DFT results

At the PBEsol ΔSCF on r2SCAN+rVV10 geometries level, a Sn atom (in C6H18N3Sn; bonded to 3 N, and to N of the surface) of the adsorbed product of the step N-H* + Sn(NMe2)4 → N-Sn(NMe2)3* + HNMe2 on (101) face of alpha-cristobalite (SiO2) bearing 4.9 NH2 groups per square nanometer (adsorption density 0.61 nm⁻²) (remark: its lab check passed, but had no case like this; one of several forms of this termination; the surface is metastable, as it has a lower form; its calibration, in a metal, may not carry over; the product may have lower forms) shows a core-level Sn 3d5/2 binding energy (from the vacuum level of the adsorbate-free surface, calibrated to one measured line) of 490.56 eV.
According to r2SCAN ΔSCF on r2SCAN+rVV10 geometries, a Sn atom (in C8H21N2Sn; bonded to 2 N and C, and to 2 O of the surface) of the adsorbed product of the step O-H* + Sn(tBu)(NMe2)3 → O-Sn(tBu)(NMe2)2* + HNMe2 on hydroxylated wurtzite ZnO(0001) with a bridging OH density of 5.6 × 10¹⁴ cm⁻² (adsorption density 0.92 nm⁻²) (remark: its lab check passed, but had no case like this; the slab has an unscreened polarization field; the slab's own field lowers the top's lines by roughly 0.2 eV against the substrate's; its calibration, in a metal, may not carry over; the product may have lower forms) has a core-level Sn 3d5/2 binding energy (from the vacuum level of the adsorbate-free surface, calibrated to one measured line) of 489.22 eV.